Crystal, Case, Functional, Remark, Initial-state Zn 1s binding-energy shift (relative to its element's mean in the defect-free film) [eV], Initial-state Zn 1s binding-energy shift (relative to the same atom without the defect) [eV]
glassy InGaZnO4, "Zn atom (neighbours O at 1.95, 1.99, 2.05 and 2.13 Å; H at 1.69 Å; nearest metal Ga at 2.89 Å; 1.69 Å from the defect) at interstitial H (charge -1; as H on metal; nearest metals Zn at 1.7 Å, In at 1.8 Å, Ga at 2.9 Å, Zn at 3.0 Å and In at 3.2 Å)", r2SCAN meta-GGA, "not checked against measurements; a learned potential made the glass; usually not the lowest form at this charge; includes a lasting rearrangement of the glass; without the cell's charged background, about 0.2 eV higher per unit of positive charge; with the core hole its sign may differ", -0.24, -0.34